First-principles data

Crystal; Space group; Case; Theory; Remark; Result
Al2Cu3GaS6; #12; -; HSE06; -; theoretical band gap 2.1 eV
BeCd2MgTe4; #111; -; SevenNet-l3i5 (machine-learned potential); -; bulk modulus 39 GPa
CsO4Rb2Tc; #82; -; MACE-MPA-0 (machine-learned potential); -; bulk modulus 22 GPa
ErAuCu4; F-43m; -1.2% biaxial strain in the (001) plane; PBEsol; -; net magnetic moment 0.4 μB per atom
OS3Y4; #65; -; MACE-MPA-0 (machine-learned potential); -; volume 20 Å³ per atom
S5SeSr6; #12; +2.25% equibiaxial strain in (001), other strain components zero; PBEsol; without LO-TO splitting; highest zone-center phonon frequency 223 cm⁻¹
Ga3AlN3P; R3m; -; HSE06; doubtful: it includes the strain energy of another functional's geometry; formation energy -0.5 eV per atom
stannite-type Cu2GeTe4Zn; -; uniaxial strain ∥ [110]: -1.5%; r²SCAN; -; mean transverse strain 0.427 %